Simulation summary

Formula; Space group; Method; Transverse speed of sound in a polycrystal [km/s]; Elastic Debye temperature [K]
BaZnSeS; P2/m; MACE-MPA-0 (machine-learned potential); 1.723; 175.1
ordered Cd0.25Hg0.25Zn0.5Se0.875S0.125; #6; PET-OMAD-S (machine-learned potential); 1.804; 206.6
Li4TeSeO8; #17; MACE-MPA-0+D3(BJ) (machine-learned potential); 3.195; 485.9
LiAg3Cu2P2S8; C2; PET-OMat-S+D3(BJ) (machine-learned potential); 2.069; 261.0
ordered KSn2Se2.5S1.5; #1; PET-MAD-S 1.6 (machine-learned potential); 1.475; 154.3
CoPdPt3Ni4; #42; EAM (force field); 1.968; 284.9
TiCrP8; #5; MACE-MPA-0 (machine-learned potential); 3.705; 489.9
Li4NbSnF12; #12; PET-MAD-S 1.6 (machine-learned potential); 3.290; 492.8
Mg6SeS2Te3; #157; GGA-PBEsol; 2.015; 221.9
MoIr2Rh4Ga; #123; HSE; 3.365; 464.6
K4Mg4As2BiSb; I4mm; GGA-PBEsol; 2.186; 234.1
ordered LaGa0.5Al0.5Si2; #38; PET-MAD-S 1.6 (machine-learned potential); 3.027; 366.1
ordered YAgZr0.5Ti0.5S4; #12; PET-OMat-S (machine-learned potential); 2.339; 274.6
Ba4Pd8As4BiSb3; #38; PET-OMat-S (machine-learned potential); 2.003; 231.5
ordered Zn0.75Cd0.25O2; #148; MACE-MPA-0 (machine-learned potential); 2.825; 426.6
Ti3PdPt2Ge2Si; #38; PET-OMat-S (machine-learned potential); 2.531; 338.6